Computed values

crystal & symmetry & system & experiment & theory & remark & specific surface energy [J m⁻²] \\
\hline
Fe3CoNi3 & Imm2 & (100) surface, 3.7 Å film & - & MEAM (force field) & - & 2.19 \\
ordered Ta₀.₂₅Nb₀.₇₅ & #225 & (1 1 0) facet, 6.9 Å thick & - & DFT-PBE & doubtful: it includes the strain energy of another functional's geometry & 2.15 \\
AsBrZn₂ & #160 & (112̄0) facet, 4.1 Å thick & - & DFT (LDA) & - & 0.30 \\
thortveitite-type O₇V₂Zn₂ & - & (1 1 0) facet, 5.0 Å thick & - & PET-MAD-S 1.6 (machine-learned potential) & - & 0.46 \\
CsCl-type ClK & - & (1 1 0) facet, 16.3 Å thick & ClK (Fm-3m): surface energy = 0.11 J/m² (298 K) & DFT-PBE & - & 0.18 \\
rutile HfO2 & P42/mnm & (100) surface, 9.7 Å film & - & DFT-PBE & - & 1.24 \\
NaSbZn & #129 & (1 0 0) facet, 8.8 Å thick & - & RPBE & doubtful: it includes the strain energy of another functional's geometry & 0.36 \\
BeMgO₂ & #156 & (112̄0) facet, 13.5 Å thick & - & DFT-PBE & doubtful: it includes the strain energy of another functional's geometry & 0.47 \\
Al₂AsGaSb₂ & #44 & (1 0 0) facet, 8.5 Å thick & - & PBE+D3(BJ) & doubtful: it includes the strain energy of another functional's geometry & 0.74 \\
ordered InTe₀.₅S₀.₅ & #31 & (1 0 0) facet, 8.4 Å thick & - & DFT-PBEsol & - & 0.32 \\
B2 AlRu & - & (1 1 0) facet, 10.6 Å thick & - & DFT-r2SCAN & doubtful: it includes the strain energy of another functional's geometry & 2.48 \\
P₂Ru₂Y & #139 & (1 0 0) facet, 4.0 Å thick & - & r²SCAN+SOC & doubtful: it includes the strain energy of another functional's geometry & 2.04 \\
RhCuAl2 & P4/mmm & (110) surface, 8.4 Å film & - & DFT (LDA) & doubtful: it includes the strain energy of another functional's geometry & 1.72 \\
hexagonal delafossite CuO₂Sc & - & (112̄0) facet, 8.0 Å thick & - & rigid-ion Morse (force field) & - & 1.18 \\
L12 Ag₃Mg & #221 & (1 1 1) facet, 9.4 Å thick & - & WC & doubtful: it includes the strain energy of another functional's geometry & 0.99 \\
K4OI2 & I4/mmm & (100) surface, 5.4 Å film & - & DFT-PBE & - & 0.15 \\
Ba₂Cl₂PRb & #187 & (112̄0) facet, 8.9 Å thick & - & PET-OMAD-S (machine-learned potential) & - & 0.38 \\
Cu₃Sn & #194 & (0001) facet, 4.2 Å thick & - & PET-MAD-S 1.6 (machine-learned potential) & - & 1.08 \\
Cd₂S₂SeZn & #119 & (1 0 0) facet, 4.1 Å thick & - & DFT-PBEsol & - & 0.34 \\
Sb₂Sc₂SeTe₅ & #8 & (0 1 0) facet, 6.0 Å thick & - & DFT-PBEsol & - & 0.57 \\
B₅LaP & #99 & (1 1 0) facet, 8.9 Å thick & - & DFT-PBE & - & 1.89 \\
Mo & - & (0 0 1) facet, 6.3 Å thick & Mo (Im-3m): mean surface energy = 1.96 J/m² (solid-vapor, at the melting point) & DFT (LDA) & doubtful: it includes the strain energy of another functional's geometry & 3.63 \\
LiMnPd₂ & #225 & (1 1 0) facet, 6.4 Å thick & - & SevenNet-0 (machine-learned potential) & - & 1.04 \\
GaLiS₂ & #160 & (112̄0) facet, 7.2 Å thick & - & MACE-MPA-0 (machine-learned potential) & - & 0.02 \\
N₂TaW & #187 & (112̄0) facet, 4.4 Å thick & - & PET-OMAD-S (machine-learned potential) & - & 2.60 \\
Mn2SiGe & P21 & (100) surface, 4.6 Å film & - & DFT-PBEsol & - & 1.87 \\
MnP & #62 & (1 0 0) facet, 7.7 Å thick & - & DFT (LDA) & doubtful: it includes the strain energy of another functional's geometry & 3.12 \\
IMgPZn & #156 & (112̄0) facet, 6.4 Å thick & - & optB88-vdW & doubtful: it includes the strain energy of another functional's geometry & 0.52 \\
Co₂NiSi₆ & #71 & (1 1 0) facet, 9.2 Å thick & - & DFT (LDA) & - & 1.70 \\
ordered NiGe₀.₅Si₀.₅ & #11 & (0 1 0) facet, 6.8 Å thick & - & PET-OMat-S (machine-learned potential) & - & 1.50 \\
Ga₈HfNa & #12 & (0 1 0) facet, 9.0 Å thick & - & DFT-PBE & doubtful: it includes the strain energy of another functional's geometry & 0.47 \\
D023 ZrAl3 & I4/mmm & (100) surface, 8.0 Å film & - & DFT (LDA) & doubtful: it includes the strain energy of another functional's geometry & 1.97 \\